HCO* → CO* + H* on the Si-terminated NiSi2(111) surface / optB88-vdW//rev-vdW-DF2 (remark: not checked against measurements) / reaction energy for separately adsorbed reactants and products 0.47 eV
low-density a-InGaZnO4 (ρ = 5.24 g/cm³), O atom (bonded to 1 In, 1 Ga and 1 Zn; 2.87 Å from the defect) at an O vacancy (charge +2; the missing O was bonded to 2 In, 1 Ga and 1 Zn; nearest metals Zn at 1.9 Å, Ga at 2.0 Å, In at 2.3 Å, In at 3.1 Å and In at 3.6 Å) / LAK on r2SCAN geometries (remark: such values missed their lab check; a learned potential made the glass; includes a lasting rearrangement of the glass) / ¹⁷O quadrupole coupling C_Q (eQV_zz/h) 4.42 MHz
the gas-phase ion-pair formation e⁻ + SiEt(OMe) → SiEt⁺ + OCH3⁻ + e⁻ / B2GP-PLYP-D3(BJ)//ωB97X-D3(BJ) (remark: not checked against measurements) / thermochemical threshold at 0 K 9.95 eV
Mn adatom on a free-standing 1T-HfS2 monolayer with a nearest-neighbour S divacancy across the layer, one vacancy in the top and one in the bottom face / HSE06+rVV10 on r2SCAN+rVV10 geometries (remark: the same calculation in r2SCAN+rVV10 missed its lab check) / E_b at the lowest-energy site, relative to the free atom (positive = bound) 2.44 eV / transition-state energy for penetration relative to the free atom -0.62 eV / energy at the most stable site relative to an adatom on the pristine sheet -0.61 eV / ΔE_TS for passing through the sheet (ref. adatom on pristine sheet) 1.22 eV
La-doped HfO2/SiO2/Si(001), Si atom (bonded to 1 O at 1.73 Å and 2 Si at 2.40 Å; 0.0 Å from the defect's centre; 0.2 Å into the Si from the Si/SiO2 interface at the channel's upper face) at a Si dangling bond (backed by two Si and one O) (charge -1; 0.2 Å into the Si from the Si/SiO2 interface at the channel's upper face) in a stack / r2SCAN ΔSCF on HSE06 geometries (remark: atoms' shifts narrowly missed their lab check; one small model of the interface; the frozen core made Si's shifts 12% too large in test molecules) / defect-induced shift in the Si 2p binding energy of the same atom -1.67 eV
HfCl4 adsorbed at the bare (010) face of β-Ga2O3, coverage 0.73 per nm², reacted: split into HfCl3 (on Ga and O) and Cl (on Ga), 1 Hf-Cl bond opened / r2SCAN+rVV10 (remark: not checked against measurements; the surface is metastable, as it has a lower form; other products may be lower) / energy of reactive adsorption from the gas phase, negative for exothermic adsorption -4.47 eV
amorphous In-Ga-Zn-O (In:Ga:Zn = 2:1:1), In atom (bonded to 5 O; 3.82 Å from the defect) at an O vacancy holding one H (charge +1; as H on metal; the missing O was bonded to 3 In and 1 Zn; nearest metals Zn at 1.9 Å, In at 2.2 Å, In at 2.4 Å, In at 2.6 Å and In at 3.5 Å) / HSE06 on r2SCAN geometries (remark: such values missed their lab check, which had only other elements; a learned potential made the glass) / C_Q(¹¹⁵In) -191 MHz
polar o-phase (Pca21) ZrO2 (100) film with 6 layers of metal ions and vacuum on both sides, polar axis along c, 2 O per surface replaced by 2 F each, per 26 Å² cell / r2SCAN+rVV10 (remark: not checked against measurements; the k-mesh can miss a band edge) / bulk-referenced electron affinity (average of the two surfaces) 4.99 eV
monoclinic HfO2 (space group P21/c), Ni on Hf's site, net spin 1 μB at charge -1 and 2 μB at charge -2 / hybrid DFT (HSE06) (remark: the spin is unsure; the host also self-traps holes; such barriers missed their lab check, and real ones can be far lower) / nonradiative hole capture barrier in the Marcus approximation, charge state -2 before capture 0.02 eV
SiHCl* → SiCl* + H* on the Si-terminated TaSi2(10-12) surface / optB88-vdW//rev-vdW-DF2 (remark: not checked against measurements) / reaction energy for separately adsorbed reactants and products -0.28 eV
reaction Al(N(CH3)2)Cl* → Al(N(CH3)2)* + Cl* on Al-terminated θ-CuAl2(001) / harmonic transition-state theory on rev-vdW-DF2 (remark: this method missed its lab check on barriers; the surface itself rearranges) / log10 k_f(200 °C) in s⁻¹ 4.3 / log10 k_f(300 °C) in s⁻¹ 5.7 / log10 k_f(400 °C) in s⁻¹ 6.7 / log10 of the reverse rate constant in s⁻¹ at 300 °C, per site at unit coverages 9.6
H2S adsorbed on the bare (110) facet of Mo, molecular adsorbate, areal density 0.89 nm⁻² / r2SCAN+rVV10 (remark: this method missed its lab check; at best metastable, as a reacted form is lower in r2SCAN+rVV10) / adsorption energy (negative if bound) -1.35 eV
the gas-phase dissociation MgHCl → MgCl + H / r2SCAN-D4//ωB97X-D3(BJ) (remark: not checked against measurements) / bond dissociation energy D_0 2.81 eV
pristine (100) facet of MgO, one impact of a neutral 35 eV Ar atom, incident along the normal, on a line that passes 1.09 Å from O at the top and 1.11 Å from Mg at the top, slab at 0 K, at the moment of the greatest force on the projectile / RPBE on r2SCAN geometries (remark: not checked against measurements; one trajectory, not a mean) / potential energy referenced to the undisturbed surface and a distant projectile 15.16 eV
HZO (space group #7), substitutional Cu on the Hf site, polar orthorhombic phase, Hf and Zr in alternate (001) planes, charge +2, spin 3/2, about C1 symmetry, nucleus: O with 2 Zr at 2.09 Å, 1 O at 2.19 Å and 1 Hf at 2.65 Å, 3.56 Å from the atom with the most spin / r2SCAN on HSE06 geometries (remark: a lower, rearranged state exists) / ¹⁷O NQCC -9.39 MHz / site spin magnetisation (Voronoi-cell integration) 0.594 electrons
loss of one CH3CH(CH2)CH3 ligand from Al(CH3CH(CH2)CH3)2Br* to form Al(CH3CH(CH2)CH3)Br* and CH3CH(CH2)CH3* on aluminum-terminated Al3Ti(110) / harmonic transition-state theory on r2SCAN+rVV10//rev-vdW-DF2 (remark: the same calculation in rev-vdW-DF2 missed its lab check on barriers; no saddle, as the path falls straight to the products) / log10 k_f(200 °C) in s⁻¹ 13.0 / log10 k_f(300 °C) in s⁻¹ 13.1 / log10 k_f(400 °C) in s⁻¹ 13.1 / log10 of the reverse rate constant in s⁻¹ at 300 °C, per site at unit coverages 10.1 / log₁₀ of the surface reaction probability per collision from the gas phase at 300 °C 0.0
Mn at the (10-12)[1-210] symmetric tilt boundary in hexagonal close-packed Ru, substituted for Ru, areal solute concentration 2.92 atoms/nm² / PBEsol + Landauer transport (remark: the same calculation in r2SCAN missed its lab check on pure metals' clean boundaries; what a magnetic solute adds depends strongly on the functional; the functionals differ on the solute's moment; may not be converged) / excess specific resistance relative to the clean boundary -0.027 fΩ m² / area-normalized resistance 0.517 fΩ m² / R̄ 47.2 % / Landauer conductance per unit cross-sectional area 0.9131 ×10¹⁵ S/m²
surface dissociation step C2H5* + * → CH3CH* + H* on Al/Ni-terminated NiAl(110) / harmonic transition-state theory on rev-vdW-DF2 (remark: this method missed its lab check on barriers) / log10 k_f(200 °C) in s⁻¹ 5.6 / log10 k_f(300 °C) in s⁻¹ 6.9 / log10 k_f(400 °C) in s⁻¹ 7.7 / log10 of the reverse rate constant in s⁻¹ at 300 °C, per site at unit coverages 9.2
gaseous TiI, name: titanium monoiodide / PBE0-D3(BJ)//ωB97X-D3(BJ) / IE_v 6.98 eV
gaseous AlCl3(PMe3), name: trichloro(trimethylphosphine)aluminium / B2GP-PLYP-D3(BJ)//ωB97X-D3(BJ) (remark: not checked against measurements) / IE_v 10.00 eV / ionization energy (adiabatic) 9.11 eV
the gas-phase dissociative electron attachment e⁻ + SeMe(NHMe) → SeMe + NHMe⁻ / r2SCAN-D4//ωB97X-D3(BJ) (remark: not checked against measurements) / thermochemical threshold at 0 K 1.78 eV
Si-on-In substitutional defect near the amorphous Al2O3/amorphous In3GaZn2O8 heterointerface, depth in a-In3GaZn2O8 = 2.3 Å, relative to interface 1 / DFT (r2SCAN) (remark: one site in one model; shallow levels aren't counted) / most stable charge state over the full E_F range of the a-In3GaZn2O8 bandgap 1 e
vapor-phase elimination of atomic F from CF2Br2 to give CFBr2 / B2GP-PLYP-D3(BJ)//ωB97X-D3(BJ) (remark: not checked against measurements) / bond dissociation energy D_0 4.73 eV
gaseous BHBr2, name: dibromoborane / B2GP-PLYP-D3(BJ)//ωB97X-D3(BJ) (remark: not checked against measurements) / EA_v 0.08 eV / electron affinity E(optimized neutral) − E(optimized anion) 0.52 eV / vertical detachment energy (VDE) of the anion 1.47 eV
Zr-doped tetragonal PbTiO3 (Zr on the Ti site at a head-to-tail 90° (101) domain wall), charge state 0, defect at fractional coordinates (0.5, 0.5, 0.5) of the nonpolar parent cell, one defect per 89 Å² of domain wall / r2SCAN+rVV10 (remark: not checked against measurements) / defect–wall interaction energy, with attraction counted as positive 0.119 eV / absolute difference in defect energy between the two domains 0.000 eV
one Cr atom on free-standing monolayer 1H-MoTe2 with one Te vacancy in the upper face, where it lands from below / r2SCAN+rVV10 / electrons lost by Cr according to Bader charge analysis 0.70 e / μ_Cr (Hirshfeld) 4.49 μB / total magnetization 6 μB / shortest Cr-Te distance 2.67 angstrom
rutile TiO2 with 1 Sr_Ti and 2 H_i per 8-f.u. cell, most stable of the configurations tested, unstressed, monoclinic Cm, axes as in ideal rutile with a ≤ b / r2SCAN+rVV10 (remark: not checked against measurements; the rutile cell is partly reconstructed; functionals disagree on how polar it is; undoped rutile TiO2 comes out much too soft; includes local shifts around the defects) / average Ti polar off-centering along a 0.002 angstrom / average b-axis polar displacement of titanium atoms 0.013 angstrom / avg. Ti polar shift ∥ c 0.000 angstrom / P_ion (formal charges) 3.3 μC cm⁻²
elementary step BHOC(CH3)(CHC(CH3)(O))* → BOC(CH3)(CHC(CH3)(O))* + H* over the Rh(211) slab / optB88-vdW//rev-vdW-DF2 (remark: not checked against measurements; a bond is so stretched that an adsorbate may be little more than its pieces) / reaction energy for separately adsorbed reactants and products -0.82 eV
Pca2₁ ZrO2 with 3.12% Ba on cation sites, compensated by vacancies on 1.56% of O sites, Zr31BaO63 SQS (one configuration), (111) film, in-plane strain -1% biaxial, single domain, long axis labelled 1, polarization axis labelled 3 with its sense taken from the fluorite parent / DFT (LDA) (remark: not checked against measurements) / stiffness tensor element c44 86 GPa / stiffness tensor element c55 92 GPa / stiffness tensor element c66 121 GPa
Os2B3 (space group #194), structure optimized with r2SCAN / r2SCAN + SOC + Boltzmann transport with a constant mean free path (remark: the same calculation in r2SCAN missed its lab check) / ordinary R_H at 295 K (H ∥ a, low-field limit, negative if electron-like) 6.15 ×10⁻¹⁰ m³/C / normal Hall coefficient at 295 K in a weak magnetic field parallel to c (negative for n-type conduction) -1.92 ×10⁻¹⁰ m³/C / low-field ordinary Hall constant at 295 K, averaged over field directions (positive if hole-like) 3.46 ×10⁻¹⁰ m³/C
beta-silicon nitride, substitutional Ga on the Si site, charge state -1, free-carrier scattering neglected, defect concentration 1 × 10²⁰ cm⁻³ / r2SCAN + T-matrix and Boltzmann transport (remark: this method missed its lab check on dopants that give free carriers; the defect's scattering is probably a little low; this method makes the pure crystal's conductivity far too high) / defect contribution to the mean phonon scattering rate at 2 THz 0.68 ns⁻¹ / defect contribution to the mean phonon scattering rate at 3 THz 10 ns⁻¹ / defect contribution to the mean phonon scattering rate at 4 THz 36 ns⁻¹ / defect contribution to the mean phonon scattering rate at 6 THz 200 ns⁻¹ / defect contribution to the mean phonon scattering rate at 8 THz 130 ns⁻¹ / defect contribution to the mean phonon scattering rate at 12 THz 110 ns⁻¹
excess Cd atom in non-crystalline Al2O3, charge state q = +1, electron chemical potential at midgap, average over the cells' most stable sites / PBEsol on r2SCAN geometries (remark: not checked against measurements; a learned potential made the glass) / formation energy with μ_Cd = E(bulk Cd) 1.76 eV / solution energy relative to an isolated Cd atom 0.57 eV